Calculated properties

With LAK on r²SCAN geometries, we obtain for an O atom (bonded to 1 In and 2 Ga; 3.47 Å from the defect) at an O vacancy holding two H (charge +2; as one H on metal and a hydroxyl; the missing O was bonded to 1 In and 2 Ga; nearest metals Ga at 1.6 Å, Ga at 2.0 Å, In at 2.6 Å, Ga at 3.2 Å and Ga at 3.3 Å) in amorphous InGaZnO_x (In/Ga/Zn molar ratio 1/4/1) (remark: such values missed their lab check; a learned potential made the glass) a nuclear quadrupole coupling constant C_Q of ¹⁷O of 3.58 MHz.
Calculations on an O atom (bonded to 3 In and 1 Ga; 3.57 Å from the defect) at interstitial H (charge -1; as H on metal; nearest metals In at 1.8 Å, In at 2.2 Å, Ga at 2.6 Å, In at 2.8 Å and In at 3.4 Å) in amorphous In-Ga-Zn oxide (In:Ga:Zn = 3:1:1) with LAK on r²SCAN geometries (remark: such values missed their lab check; a learned potential made the glass; usually not the lowest form at this charge; includes a lasting rearrangement of the glass) yield a nuclear quadrupole coupling constant C_Q of ¹⁷O of -2.16 MHz.
With RPBE on rescaled rev-vdW-DF2 geometries, we obtain for substitutional In at a lattice site 0.7 Å below the stepped Rh(211) surface (remark: the same calculation in rev-vdW-DF2 missed its lab check on pure metals) an E_subst for In replacing Rh, with μ(In) = E(InH3, gas) − (3/2)E(H2, gas) and μ(Rh) = E(solid Rh) per atom of -3.22 eV and a segregation energy relative to the equivalent site 4.5 Å below the surface (negative if this site is favored) of -1.47 eV.
Calculations on the reaction Al(CH3CH(CH2)CH3)2(N(CH3)2)* → Al(CH3CH(CH2)CH3)(N(CH3)2)* + CH3CH(CH2)CH3* on Al-terminated Al3Ti(110) with harmonic transition-state theory on r²SCAN+rVV10//rev-vdW-DF2 (remark: the same calculation in rev-vdW-DF2 missed its lab check on barriers) yield a lg(k_fwd/s⁻¹) at 200 °C of 11.5, a lg(k_fwd/s⁻¹) at 300 °C of 11.6, a lg(k_fwd/s⁻¹) at 400 °C of 11.7, a common logarithm of the rate constant of the back reaction in s⁻¹ per site, at 300 °C and unit coverages of 8.0 and a log10 of the fraction of gas-phase collisions with the surface that lead to reaction at 300 °C of 0.0.
Calculations on TaPt3 [Pmmn] (relaxed using the r2SCAN functional, a the shortest axis and b the longest) with HSE06 yield an areal ballistic conductance for transport normal to the (001) plane of 0.259 ×10¹⁵ S/m², an areal ballistic conductance for transport normal to the (100) plane of 0.518 ×10¹⁵ S/m², an areal ballistic conductance for transport normal to the (010) plane of 0.532 ×10¹⁵ S/m², an areal ballistic conductance for transport normal to the (110) plane of 0.493 ×10¹⁵ S/m², an areal ballistic conductance for transport normal to the (101) plane of 0.436 ×10¹⁵ S/m² and an areal ballistic conductance for transport normal to the (011) plane of 0.415 ×10¹⁵ S/m².
With transition-state theory on rev-vdW-DF2//r²SCAN+rVV10, we obtain for the reaction Hf(NMe2)4 → C8H23HfN4* + H* (by C-H scission; Hf(NMe2)4 = tetrakis(dimethylamido)hafnium) at a full inhibitor layer of aniline (bound by aniline → C6H6N* + ½ H2; 2.0 per nm²), less one molecule per cell, on clean W(110) (1.48 nm² slab cell, gas phase at 10 Pa) (remark: not checked against measurements; an unconfirmed saddle; with estimated vibrations) a common logarithm of the net per-site reaction rate in s⁻¹ at 150 °C, competition from other reactions ignored of 4.1, a common logarithm of the net per-site reaction rate in s⁻¹ at 250 °C, competition from other reactions ignored of 4.1 and a common logarithm of the net per-site reaction rate in s⁻¹ at 350 °C, competition from other reactions ignored of 4.0.
Calculations on the reaction Ta((CH3)3CN)(N(CH3)2)2(NH3)* → Ta((CH3)3CN)(N(CH3)2)2(NH2)* + H* on N-terminated ε-TaN(10-11) with harmonic transition-state theory on rev-vdW-DF2 (remark: this method missed its lab check on barriers) yield a lg(k_fwd/s⁻¹) at 200 °C of 5.8, a lg(k_fwd/s⁻¹) at 300 °C of 7.0, a lg(k_fwd/s⁻¹) at 400 °C of 7.8 and a common logarithm of the rate constant of the back reaction in s⁻¹ per site, at 300 °C and unit coverages of -2.2.
With r²SCAN+rVV10, we obtain for polar orthorhombic (Pca21) ZrO2 with La on 3.12% of the cation sites and Ta on 3.12% of the cation sites (stress-free, one quasi-random Zr30LaTaO64 cell) (remark: not checked against measurements) an orientationally averaged ε∞ of 5.07.